Simulation summary

crystal, system, functional, calculated energy of the lowest unoccupied state relative to the highest occupied state [eV], total spin moment per cell [Bohr magnetons], max. atomic spin moment ms [Bohr magnetons]
rhombohedral perovskite LaGaO3, "Nd replacing La, with 12.5% neodymium", DFT-HSE06, 5.047, 3, 2.820